Simulation summary

compound; symmetry; system; functional; remark; result
Ti5C2N3; Immm, orthorhombic; +3% biaxial strain in the (001) plane; PBEsol; -; "density of states within about 0.2 eV of the Fermi energy 0.355 states/eV per atom; strain energy 31.72 meV/atom; ⟨σ_∥⟩ (tension positive) 17.08 GPa"
Sc5PtAg4; P4/mmm; -; SCAN; doubtful; density of states within about 0.2 eV of the Fermi energy 0.686 states/eV per atom
In2NSb; R3m, rhombohedral; +3% shear strain between [0001] and [11-20]; PBEsol; -; "density of states within about 0.2 eV of the Fermi energy 0.381 states/eV per atom; average Fermi velocity 4.946 10⁵ m/s; strain energy 0.484 meV/atom; shear stress 0.220 GPa"
Cu2In3Bi; Fmm2, orthorhombic; -; BEEF-vdW; -; density of states within about 0.2 eV of the Fermi energy 0.441 states/eV per atom
CaLa2RhO6; R-3; -; r2SCAN; -; "density of states within about 0.2 eV of the Fermi energy 0.493 states/eV per atom; degree of spin polarisation around E_F -99.55 %; largest atomic spin magnetic moment 0.573 μ_B"
Zr3PtNiCuAl3; P-6, hexagonal; -; HSE06; -; "density of states within about 0.2 eV of the Fermi energy 0.384 states/eV per atom; VRH shear modulus G 67.49 GPa; E_Hill 175.4 GPa; elastic tensor component C11 231.1 GPa; elastic tensor component C12 83.94 GPa; elastic tensor component C13 127.1 GPa"
PtCoSn; C2/m; -; TM; -; "density of states within about 0.2 eV of the Fermi energy 0.465 states/eV per atom; degree of spin polarisation around E_F 0.63 %; largest atomic spin magnetic moment 1.473 μ_B"
Ta3WS6; R3; +2.4% uniaxial strain along [11-20]; HSE06; -; density of states within about 0.2 eV of the Fermi energy 0.363 states/eV per atom